LDA run on tetragonal Pt₄Ni₄Ga in I4/mmm, (110)-oriented surface, slab thickness = 11.1 Å (remark: doubtful: it includes the strain energy of another functional's geometry) finished: γ_surf = 2.7 J m⁻²
HSE06 run on monoclinic Zn₃Cd₂HgTe₆ in Cm finished: calculated bandgap = 1.4 eV